First-principles data

At the rev-vdW-DF2 level, the band of the rock of CH3 bonded to Ir (2 modes per cell) at the reacting site before the step Me* → CH2* + H* (earlier: Me is adsorbed alone) on clean Ir(111) surface (1.0 nm² cell) (remark: such values missed their lab check in r2SCAN+rVV10) shows an intensity-weighted mean harmonic frequency of 742 cm⁻¹. At the DFT-PBEsol level, the band of the skeletal bend at N bonded to two C and two Mo (mixed with the antisymmetric Mo-N stretch of N bonded to two C and two Mo; the lower in wavenumber of 2 such; one mode per cell) at the reacting site after the step SiMe3(NMe2) → SiMe3* + NMe2* on Mo(110) with 0.5 ML O in threefold hollows, (2×1) (1.1 nm² cell) (remark: such values missed their lab check in r2SCAN+rVV10; the product may have lower forms) shows a harmonic frequency of 448 cm⁻¹. According to rev-vdW-DF2, the band of the bend of SiH bonded to three Si (6 modes per cell) at the reacting site before the step Si-H* + CoCp2 → Si-C5H5* + CoH(C5H5) on H-saturated Si(100)-2×1 (two H per dimer, one on each Si) (1.2 nm² cell) has an intensity-weighted mean harmonic frequency of 591 cm⁻¹. According to DFT-PBEsol, Al on Ge's site next to interstitial H in diamond-cubic Ge (Fd-3m) (at the measured lattice, charge 0, Cs symmetry, local vibrational mode: the highest of 5, an asymmetric Ge-H-Al stretch) (remark: the cell may be too small; rough, as the stretch pulls hard on its neighbours) has a harmonic frequency calculated in the 64-atom host supercell with one k-point of 1816 cm⁻¹. At the rev-vdW-DF2 level, the band of the bend of OH bonded to Si (mixed with the Si-O stretch of OH bonded to Si; the 3rd highest in wavenumber of 4 such; one mode per cell) at the reacting site after the step O-H* + Si(nPr)(OMe)3 → O-Si(nPr)(OMe)2* + MeOH on hydroxylated α-cristobalite SiO2(101) (single silanols, 4.9 OH/nm²) (1.6 nm² cell) (remark: such values missed their lab check in r2SCAN+rVV10; the product may have lower forms) shows a harmonic frequency of 910 cm⁻¹. At the DFT-r2SCAN level, Ge-site Al paired with Ge-site P in α-quartz germanium(IV) oxide (P3121) (charge 0, C1 symmetry, local vibrational mode: the 7th highest of 12, in a phonon gap) (remark: its lab check passed, but had no case like this; may lie within the host's longitudinal optical band) shows a harmonic vibrational frequency of 635 cm⁻¹. At the r2SCAN+rVV10 level, a loss peak (mostly the O-H stretch of hydrogen-bonded OH bonded to two Hf) in the infrared difference spectrum (after less before, reacting groups only, field normal to the surface, 20 cm-1 line width) of the step O-H* + MoF6 → O-MoF5* + HF on hydroxylated m-HfO2(-111) with 2.3 terminal and 2.3 bridging OH groups per nm² (1.3 nm² cell) (remark: such values missed their lab check in r2SCAN+rVV10; other bonds also changed, which the equation doesn't show; the product may have lower forms) shows a harmonic frequency of 3113 cm⁻¹. At the RPBE at r2SCAN's lattice level, O-site F paired with the H interstitial in wurtzite beryllium monoxide (P63mc) (charge 0, Cs symmetry, local vibrational mode: the highest of 3, an asymmetric Be-H-Be stretch) (remark: rough, as the stretch pulls hard on its neighbours) shows a harmonic vibrational frequency of 2435 cm⁻¹. At the RPBE at r2SCAN's lattice level, a C antisite on the Si site paired with Si-site Ti in 4H-carborundum (4H polytype, charge -1, C1 symmetry, local vibrational mode: the highest of 5, mostly of atoms other than the defect's C, in a phonon gap) (remark: its lab check passed, but had no case like this) shows a harmonic frequency calculated in the 96-atom host supercell with one k-point of 706 cm⁻¹. At the DFT-PBEsol level, the band of the N-H stretch of weakly hydrogen-bonded NH bonded to two Si (one mode per cell) at the reacting site after the step N-H* + HfCl4 → N-HfCl3* + HCl on (0001) surface of β-Si3N4 bearing 6.0 NH2 and 6.0 NH per square nanometer (1.5 nm² cell) (remark: such values missed their lab check in r2SCAN+rVV10; the product may have lower forms) shows a harmonic frequency of 3383 cm⁻¹. According to r2SCAN+rVV10, the band of the C-N stretch of NH bonded to C and Si (mixed with the rock of CH3 bonded to C; Si-N stretch of NH bonded to C and Si; one mode per cell) at the reacting site before the step O-H* + O-SiH2(NHtBu)* → (O)2SiH2* + tBuNH2 (earlier: SiH2(NHtBu)2 binds at O-H and loses NHtBu as tBuNH2) on amorphous InGaZnO4 with 6.9 OH/nm² (1.2 nm² cell) (remark: such values missed their lab check in r2SCAN+rVV10; one small patch, and a learned potential made the glass) has a harmonic frequency of 1012 cm⁻¹. At the DFT-r2SCAN level, Ga-site Zn paired with the H interstitial in zincblende gallium(III) antimonide (F-43m) (charge 0, C3v symmetry, local vibrational mode: the highest of 2, mainly a stretch of Sb-H) (remark: rough, as the stretch pulls hard on its neighbours) shows a harmonic vibrational frequency of 1912 cm⁻¹, a harmonic frequency calculated in the 64-atom host supercell with one k-point of 1878 cm⁻¹ and a harmonic vibrational frequency of the deuterated defect (H → D) of 1356 cm⁻¹.